scalar-relativistic CCSD(T) run on pair of neutral Ti and Re atoms in vacuum, collision: head-on, energy: CM frame, electronic state: lowest found (remark: not checked against measurements; lacks spin-orbit coupling, which matters here; a point of its curve is missing) finished: closest-approach distance at 1 eV = 1.583 Å, closest-approach distance at 3 eV = 1.531 Å
scalar-relativistic MP2 run on pair of neutral Os and Tl atoms in vacuum, collision: head-on, energy: CM frame, electronic state: lowest found (remark: not checked against measurements; lacks spin-orbit coupling, which matters here; less sure, as one determinant describes the pair poorly) finished: closest-approach distance at 1 eV = 2.112 Å, closest-approach distance at 3 eV = 1.991 Å, closest-approach distance at 10 eV = 1.807 Å, closest-approach distance at 30 eV = 1.573 Å